First-principles data

According to SevenNet-0 (machine-learned potential), MnNi6In [P4/mmm] (remark: without LO-TO splitting) has a highest zone-center phonon of 248 cm⁻¹.

At the optPBE-vdW level, MgIn2Se4 [I-4] shows an elastic constant C33 of 41.95 GPa, an elastic constant C44 of 21.83 GPa, a Poisson's ratio (Hill average) of 0.276, a longitudinal speed of sound in a polycrystal of 3.244 km/s, a transverse speed of sound in a polycrystal of 1.804 km/s and an elastic Debye temperature of 193.4 K.